| Formula | Space group | System | Theory | Remark | Shortest C–Ge bond length, q = 0 [Å] | off-centre displacement of the C atom at charge 0 [Å] | Shortest C–Ge bond length, q = -2 [Å] | off-centre displacement of the C atom at charge -2 [Å] |
|---|---|---|---|---|---|---|---|---|
| Ge4SeS3 | P-1 | C on Se's site, an ordered alloy | HSE | this charge state isn't settled | 1.95 | 0.39 | 2.03 | 0.27 |